Q: What does RPBE ΔSCF on r2SCAN+rVV10 geometries give for a surface Ru atom (bonded to 9 Ru, and to Cl of the adsorbate; 1.2 Å below the adsorbate-free surface's top heavy atom) beside intact adsorbed SiH2Cl2 on (2×2)-O/Ru(0001) (0.25 ML, hcp hollow) (coverage = 0.99/nm2) (remark: its lab check passed, but had no case like this; at best metastable, as a reacted form is lower)?
A: The core-level Ru 3d5/2 binding energy (from the Fermi level, calibrated to one measured line) is 279.62 eV and the core-level Ru 3d5/2 binding-energy shift (relative to the substrate's own line) is -0.37 eV.

Q: What does ωB97M-V//ωB97X-D3(BJ) give for the gas-phase reaction AlFBr<sub>2</sub>⁻ → AlBr<sub>2</sub>⁻ + F (remark: not checked against measurements)?
A: The dissociation energy at 0 K is 5.23 eV.

Task: estimate the r2SCAN ΔSCF result for a Zn atom (neighbours O at 1.96, 1.97, 2.15 and 2.44 Å; H at 1.68 Å; nearest metal Zn at 2.50 Å; 1.68 Å from the defect) at interstitial H (charge -1; as H on metal; nearest metals Zn at 1.7 Å, Zn at 1.8 Å, Zn at 2.9 Å, In at 3.0 Å and Ga at 3.6 Å) in a-InGaZnO<sub>4</sub> at a low density of 5.24 g/cm³ (remark: not checked against measurements; a learned potential made the glass; usually not the lowest form at this charge; includes a lasting rearrangement of the glass; without the cell's charged background, about 0.2 eV higher per unit of positive charge).
Answer: core-level Zn 2p binding-energy shift (relative to its element's mean in the defect-free film) 0.13 eV

Q: What does transition-state theory on ωB97M-V//r2SCAN+rVV10 give for the reaction AlMe3 → AlMe2* + Me* (AlMe3 = trimethylaluminium) on amorphous Al<sub>2</sub>O<sub>3</sub> surface bearing 7.2 OH groups per nm² (supercell area 1.11 nm², p<sub>gas</sub> = 10 Pa) (remark: r2SCAN+rVV10 missed its lab check on sticking probabilities; includes a surface proton's move; one patch of a glass that a learned potential made; other bonds change too; the slab has a lower form; with estimated vibrations)?
A: The log10 of the rate constant of the reaction from the adsorbed state in s⁻¹ (250 °C) is 6.2.

Q: What does RPBE ΔSCF on r2SCAN+rVV10 geometries give for a surface Co atom (bonded to H and 7 Si; 0.6 Å below the adsorbate-free surface's top heavy atom) beside reacted AlH3(NMe3) (split into C3H11AlN (on Co and Si) and H (on Co)) on pristine CoSi<sub>2</sub>(111) terminated by a complete Si–Co–Si triple layer (coverage = 0.91/nm2) (remark: its lab check passed, but had no case like this; its calibration, in a metal, may not carry over; other products may be lower)?
A: The core-level Co 2p3/2 binding energy (from the Fermi level, calibrated to one measured line) is 778.54 eV.

Q: What does B2GP-PLYP-D3(BJ)//ωB97X-D3(BJ) give for the gas-phase dissociative electron attachment e⁻ + SiHMe2Cl → SiHMe2 + Cl⁻ (remark: not checked against measurements)?
A: The thermochemical threshold energy at 0 K is 1.37 eV.

Q: What does ωB97M-V//ωB97X-D3(BJ) give for the gas-phase dissociative electron attachment e⁻ + VO(OMe)3 → VO(OMe)2 + OCH3⁻ (remark: not checked against measurements)?
A: The thermochemical threshold energy at 0 K is 1.94 eV.

Q: What does HSE give for an O vacancy in a stack of amorphous SiO2 between Mo(110) electrodes with 1.8 more O per nm² (6.1 Å from the electrode's outer plane at interface 2, in the amorphous SiO2, at a site bonded to 2 Si, 8.9×10¹³ per cm²) (remark: one site in one model; includes a wider rearrangement of the stack; not checked against measurements)?
A: The formation energy at the electrode's Fermi level (against O2 molecules) is 4.87 eV and the scavenging energy to move this site's O into the electrode (negative if favourable) (between the electrode's inner atoms) is 4.26 eV.

Task: estimate the HSE result for interstitial O in amorphous In-Zn oxide (In:Zn = 2:1) (at a site where it rests at charge 0 as a peroxide ion, with O bonded to In at 2.18 Å, In at 2.28 Å, In at 2.38 Å, In at 2.59 Å, and O bonded to In at 2.23 Å, In at 2.33 Å, In at 2.49 Å) (remark: a learned potential made the glass; not checked against measurements, and a related check on crystals missed; one site in one model).
Answer: transition level above valence band (0/-2) 1.23 eV

Q: What does r2SCAN with HSE06 band edges give for a manganese-on-hafnium substitution in monoclinic HfO<sub>2</sub> (space group P2<sub>1</sub>/c, No. 14) (remark: a further charge may be stable; this method missed its lab check)?
A: The highest stable charge is 1 e and the lowest stable charge is -2 e.

Q: What does r2SCAN+rVV10 give for the reaction SiH3Cl(g) → SiH2Cl* + H* (dissociative adsorption) at the two atoms of one dimer (bare Ge and bare Ge) on 2×1-reconstructed Ge(001), otherwise H-terminated (2.56 nm² supercell) (remark: not checked against measurements)?
A: The adsorption energy before reaction (negative if bound) is -0.40 eV and the reaction energy (from the separated reactants to the product) is -1.76 eV.

Task: estimate the PBE0-D3(BJ) on a saddle from the learned potential OrbMol-v2 result for the gas-phase oxidative-addition pathway from RhCl(PF3) + H2 to RhH2Cl(PF3) (remark: not checked against measurements; DFT didn't confirm this saddle).
Answer: transition-state electronic energy relative to the separated reactants (singlet path, step 2 of 2) -95.2 kJ/mol

Q: What does optB88-vdW//rev-vdW-DF2 give for the reaction Al(CH3)2Cl* → Al(CH3)2* + Cl* on Al-terminated θ-CuAl2(001) precovered with 15.7 Al per nm² (supercell area of 1.46 nm²) (remark: this method puts whole depositions too far uphill; the surface itself rearranges)?
A: The reaction energy (each species adsorbed separately) is 0.14 eV.

Q: What does rev-vdW-DF2 give for Mo(CO) adsorbed on Mo(321) precovered with 10.8 N per nm² (1.11 nm² cell) (remark: the surface itself rearranges; the layer has a lower arrangement that the search missed; the search may have missed a lower arrangement of the layer)?
A: The shortest bond from adsorbate Mo to surface Mo is 2.69 Å, the Mo-C bond length within the adsorbate is 2.04 Å and the C-O bond length within the adsorbate is 1.16 Å.

Task: estimate the LAK on r2SCAN geometries result for an O atom (bonded to 3 In; 3.13 Å from the defect) at an O vacancy (charge 0; the missing O was bonded to 4 In; nearest metals In at 2.0 Å, In at 2.0 Å, In at 2.4 Å, In at 2.7 Å and In at 4.0 Å) in a-In<sub>2</sub>O<sub>3</sub> (remark: such values missed their lab check; a learned potential made the glass; it may ionize in a larger cell).
Answer: quadrupole coupling C_Q of ¹⁷O 2.48 MHz

Task: estimate the ωB97X-D3(BJ) result for the gas-phase ligand exchange SiH3N(CH3)2 + SiH2Cl2 → SiH3Cl + SiH2ClN(CH3)2.
Answer: Si-Cl distance (new bond in the first product) 2.05 Å, Si-Cl Mayer bond order (new bond in the first product) 1.13, Hirshfeld charge on the Si in the first product 0.34 e, Si-N distance (new bond in the second product) 1.70 Å, Si-N Mayer bond order (new bond in the second product) 1.21 and Hirshfeld charge on the Si in the second product 0.36 e